Q: What does optB88-vdW//rev-vdW-DF2 give for the reaction Ru(dmbd)(CO)2* → Ru(CO)2* + dmbd* on Ru(0001) (dmbd: 2,3-dimethylbutadiene) (remark: this method puts whole depositions too far uphill)?
A: The Δ_rE for separately adsorbed species is -0.01 eV.

Q: What does r2SCAN+rVV10 give for the reaction MoCl5 → MoCl5* (between the inhibitors) at a full inhibitor layer of butanethiol (bound by BuSH → C4H9S* + ½ H2; 5.9 per nm²) on clean Mo(110) (simulation cell cross-section 1.54 nm²) (remark: not checked against measurements; the inhibitors move aside, over an unknown barrier)?
A: The E(adsorbed products) − E(separated reactants) is -2.24 eV.

Q: What does r2SCAN+rVV10 give for the reaction W(CO)5* → W(CO)4* + CO* (further dissociation; following W(CO)6 → W(CO)5* + CO*; the grafted W is bonded to four Rh of the surface) on clean Rh(111) (periodic surface cell, 0.99 nm²) (remark: not checked against measurements; r2SCAN+rVV10's magnetism here may be an artefact; the reference surface isn't in its lowest form)?
A: The reaction energy ΔE is -0.73 eV.